DFT results

Task: estimate the DFT (PBEsol) result for an ultrathin sheet of ordered Hf$_{0.5}$Zr$_{0.5}$SeTe$_{0.75}$S$_{0.25}$ (+2% uniaxial strain along a shortest lattice vector).
Answer: E$_{strained}$ − E$_{unstrained}$ 2.800 meV/atom and in-plane uniaxial stress (+ tensile, − compressive) 1.107 N/m

Task: estimate the MACE-MPA-0 (machine-learned potential) result for In4SbAs3 (space group P-43m) (+1% biaxial strain in the (001) plane).
Answer: E$_{strained}$ − E$_{unstrained}$ 0.931 meV/atom and average in-plane stress (tensile positive) 0.474 GPa

Q: What does DFT (r2SCAN) give for monoclinic ordered Mg$_{0.75}$Zn$_{0.25}$S (space group C2/m) (-1.2% biaxial strain in the (010) plane)?
A: The E$_{strained}$ − E$_{unstrained}$ is 2.947 meV/atom and the average in-plane stress (tensile positive) is -2.253 GPa.

Task: estimate the DFT (PBE) result for orthorhombic HfSiO$_{4}$ (space group Cmmm) (+1.2% biaxial strain in the (001) plane).
Answer: E$_{strained}$ − E$_{unstrained}$ 3.820 meV/atom and average in-plane stress (tensile positive) 4.960 GPa

Task: estimate the SevenNet-l3i5 (machine-learned potential) result for orthorhombic Ni$_{2}$FeMn (space group Pmmm) (+1.12% shear strain between [001] and [010]).
Answer: E$_{strained}$ − E$_{unstrained}$ 0.533 meV/atom and shear stress 1.356 GPa

Task: estimate the DFT (PBEsol) result for rhombohedral TiBaO$_{3}$ (-1% biaxial strain in the (0001) plane).
Answer: E$_{strained}$ − E$_{unstrained}$ 2.836 meV/atom and average in-plane stress (tensile positive) -3.468 GPa

Q: What does PET-OMat-S (machine-learned potential) give for orthorhombic Mg$_{4}$Cd$_{3}$O$_{7}$ (space group Imm2) (-0.5% uniaxial strain along [010])?
A: The E$_{strained}$ − E$_{unstrained}$ is 0.110 meV/atom and the axial stress under uniaxial loading (tensile positive) is -0.492 GPa.

Q: What does DFT (PBEsol) give for LaP5 (space group P21/m) (-1.5% biaxial strain in the (001) plane) (remark: doubtful: this method may have relaxed the cell to another structure than the given one)?
A: The E$_{strained}$ − E$_{unstrained}$ is 4.561 meV/atom and the average in-plane stress (tensile positive) is -2.502 GPa.

Q: What does DFT (PBEsol) give for Mo3TlTe3 (space group P63/m) (-2.4% uniaxial strain along [0001])?
A: The E$_{strained}$ − E$_{unstrained}$ is 8.572 meV/atom and the axial stress under uniaxial loading (tensile positive) is -4.514 GPa.

Q: What does DFT (r2SCAN) give for CdSnO3 (space group C2/m) (+2.4% uniaxial strain along [010])?
A: The E$_{strained}$ − E$_{unstrained}$ is 4.384 meV/atom and the axial stress under uniaxial loading (tensile positive) is 4.346 GPa.

Q: What does rigid-ion Morse (force field) give for cassiterite (SnO$_{2}$) (+2% uniaxial strain along [100])?
A: The E$_{strained}$ − E$_{unstrained}$ is 2.667 meV/atom and the axial stress under uniaxial loading (tensile positive) is 3.618 GPa.

Q: What does PET-OMat-S (machine-learned potential) give for Nb$_{2}$CAs MAX phase (-2.4% biaxial strain in the (0001) plane)?
A: The E$_{strained}$ − E$_{unstrained}$ is 16.00 meV/atom and the average in-plane stress (tensile positive) is -7.359 GPa.

Q: What does Stillinger-Weber (force field) give for trigonal ordered ZnS$_{0.5}$Te$_{0.5}$ (space group P3m1) (-2.25% uniaxial strain along [1-100], other dimensions held)?
A: The E$_{strained}$ − E$_{unstrained}$ is 7.293 meV/atom and the axial stress under uniaxial loading (tensile positive) is -4.449 GPa.

Task: estimate the DFT (PBEsol) result for CsK2 (space group P63/mmc) (-3% biaxial strain in the (0001) plane, other dimensions held) (remark: doubtful).
Answer: E$_{strained}$ − E$_{unstrained}$ 7.772 meV/atom

Q: What does DFT (PBEsol) give for trigonal In$_{6}$As$_{5}$Sb (space group P3m1) (-1.5% biaxial strain in the (11-20) plane)?
A: The E$_{strained}$ − E$_{unstrained}$ is 3.932 meV/atom and the average in-plane stress (tensile positive) is -1.497 GPa.

Q: What does GFN1-xTB (tight binding) give for Si3Ge2Sn (space group Imm2) (+1% biaxial strain in the (001) plane, other dimensions held)?
A: The E$_{strained}$ − E$_{unstrained}$ is 2.503 meV/atom and the average in-plane stress (tensile positive) is 1.614 GPa.